Task: estimate the DFT (r2SCAN) result for an In atom (bonded to 6 O; 2.65 Å from the defect) at interstitial H (charge -1; as a hydroxyl; nearest metals Ga at 2.2 Å, In at 2.6 Å, In at 2.6 Å, Zn at 2.9 Å and In at 3.4 Å) in amorphous InGaZnO4 (cooled at 270 K/ps) (remark: not checked against measurements; a learned potential made the glass; it may ionize in a larger cell; metals trap two of the electrons, and in HSE06 such forms are almost never as stable as charge +1; without the cell's charged background, about 0.2 eV higher per unit of positive charge; with the core hole its sign may differ).
Answer: In 1s XPS binding energy shift (initial-state approximation) referenced to the mean of all In sites in the defect-free film -0.11 eV and defect-induced initial-state shift in the In 1s binding energy of the same atom 0.02 eV